DFT results

formula  symmetry  method  ratio of absorption cross-section to particle volume for a small sphere suspended in water at wavelengths of 400 to 700 nm [μm²/μm³]  ratio of absorption cross-section to particle volume for a small sphere suspended in water at wavelengths of 700 to 1350 nm [μm²/μm³]
SrIr2Sn2  No. 139  DFT-r2SCAN  16  7.4
W6AlSi  No. 200  DFT-r2SCAN  8.6  4.7
MgPd6Cu  No. 123  DFT-r2SCAN  18  4.2
Sc4MgGa5  No. 123  DFT-r2SCAN  13  4.0
Nb6GaAl  No. 200  DFT-r2SCAN  11  4.6
CaRhN  P4/mmm  DFT-r2SCAN  22  4.6
Y6BiAs2Te3  No. 12  r2SCAN+rVV10  11  14
SrZnIn2  No. 63  DFT-r2SCAN  18  6.2
ZrNbB4  No. 191  DFT-r2SCAN  18  4.7
ZrTiCo  No. 11  DFT-r2SCAN  12  4.6
Zr5GaSi3  No. 193  DFT-r2SCAN  14  5.3
LiMgPd2Al2  P-3m1  DFT-r2SCAN  25  4.1